First-principles data

An ordered monolayer of the alcohol C4H10O (R-OH → RO* + ½ H2, R = butyl) on bare (0001)-oriented cobalt surface (packing density 5.44 molecules/nm², 2 per supercell) was studied in rev-vdW-DF2 (remark: this kind of calculation missed its lab check), where its d_SAM (top uncoated-surface atom to top adsorbate atom, excl. H) equals 6.1 Å.
Within rev-vdW-DF2, an ordered monolayer of the carboxylic acid C9H18O2 (R-COOH → RCOO* + ½ H2, R = octyl) on bare (111)-oriented gold surface (packing density 4.58 molecules/nm², 1 per supercell) (remark: this kind of calculation missed its lab check; without the herringbone reconstruction) is found to have a d_SAM (top uncoated-surface atom to top adsorbate atom, excl. H) of 11.1 Å.
An ordered monolayer of the phosphonic acid C4H11O3P (R-PO(OH)2 → RPO3H* + ½ H2, R = butyl) on bare (110)-oriented tungsten surface (packing density 3.54 molecules/nm², 1 per supercell) was studied in rev-vdW-DF2 (remark: this kind of calculation missed its lab check), where its d_SAM (top uncoated-surface atom to top adsorbate atom, excl. H) equals 6.2 Å.
An ordered monolayer of the phosphonic acid C6H6F9O3P (R-PO(OH)2 → RPO3H* + H*, R = 1H,1H,2H,2H-perfluorohexyl, H* on a surface anion) on adsorbate-free Cu2O(111) (packing density 2.15 molecules/nm², 2 per supercell) was studied in rev-vdW-DF2 (remark: this kind of calculation missed its lab check; a non-stoichiometric surface may be more stable; a proton has passed between the heads, so the equation gives their average form; includes a rearrangement of the surface), where its d_SAM (top uncoated-surface atom to top adsorbate atom, excl. H) equals 6.8 Å.
An ordered monolayer of the phosphonic acid C2H7O3P (R-PO(OH)2 → RPO3H* + H*, R = ethyl, H* on a surface anion) on clean anatase TiO2(101) surface (packing density 2.58 molecules/nm², 1 per supercell) was studied in rev-vdW-DF2 (remark: this kind of calculation missed its lab check), where its d_SAM (top uncoated-surface atom to top adsorbate atom, excl. H) equals 4.3 Å.
An ordered monolayer of the phosphonic acid C2H7O3P (R-PO(OH)2 → RPO3H* + H*, R = ethyl, H* on a surface anion) on pristine (-111) facet of monoclinic-phase HfO2 (packing density 2.29 molecules/nm², 1 per supercell) was studied in rev-vdW-DF2 (remark: this kind of calculation missed its lab check; protons moved, so the layer isn't quite the equation's product), where its d_SAM (top uncoated-surface atom to top adsorbate atom, excl. H) equals 3.8 Å.
An ordered monolayer of the alkene C4H8 (Si-H* + R-CH=CH2 → Si-CH2CH2R*, R = ethyl) on H-passivated Si(111) surface with one H per top-layer Si (packing density 3.13 molecules/nm², 2 per supercell) was studied in rev-vdW-DF2 (remark: this kind of calculation missed its lab check), where its d_SAM (top uncoated-surface atom to top adsorbate atom, excl. H) equals 4.9 Å.
An ordered monolayer of the amine C18H39N (R-NH2 → RNH2*, R = octadecyl) on bare TiN(100) (3.2 molecules per nm², 2 per cell) was studied in rev-vdW-DF2 (remark: this kind of calculation missed its lab check), where its d_SAM (top uncoated-surface atom to top adsorbate atom, excl. H) equals 14.6 Å.
Within rev-vdW-DF2, an ordered monolayer of the sulfonic acid C6H6O3S (R-SO3H → RSO3* + H*, R = phenyl, H* on a surface anion) on pristine α-Al2O3(0001) (packing density 3.41 molecules/nm², 2 per supercell) (remark: this kind of calculation missed its lab check) is found to have a d_SAM (top uncoated-surface atom to top adsorbate atom, excl. H) of 6.2 Å.
Within rev-vdW-DF2, an ordered monolayer of the silanetriol C12H12O3Si (O-H* + R-Si(OH)3 → O-Si(OH)2R* + H2O, R = biphenyl-4-yl) on β-Si3N4(0001) surface with 6.0 OH/nm² and 6.0 NH/nm² (packing density 2 molecules/nm², 1 per supercell) (remark: this kind of calculation missed its lab check; the silanes aren't cross-linked) is found to have a d_SAM (top uncoated-surface atom to top adsorbate atom, excl. H) of 6.1 Å.
An ordered monolayer of the alcohol C18H38O (R-OH → RO* + ½ H2, R = octadecyl) on bare (0001)-oriented ruthenium surface (packing density 3.97 molecules/nm², 1 per supercell) was studied in rev-vdW-DF2 (remark: this kind of calculation missed its lab check), where its d_SAM (top uncoated-surface atom to top adsorbate atom, excl. H) equals 17.8 Å.
Within rev-vdW-DF2, an ordered monolayer of the amine C8H19N (R-NH2 → RNH2*, R = octyl) on pristine (001) facet of monoclinic-phase WO3 (packing density 1.84 molecules/nm², 1 per supercell) (remark: this kind of calculation missed its lab check) is found to have a d_SAM (top uncoated-surface atom to top adsorbate atom, excl. H) of 3.4 Å.